Simulation summary

- GaN (space group P63mc), B on Ga's site at the threading edge (a-type) dislocation, Burgers vector 1/3⟨11-20⟩, line along [0001], glide plane (1-100), core structure: 5/7 ring, one defect per 10.4 Å of line: DFT-r2SCAN nearest-neighbour distance of B in the bulk, charge state 0 1.66 Å, Lowdin charge of B, bulk defect in charge state 0 0.41 e, relaxation volume in the bulk, charge state 0 -13.2 Å³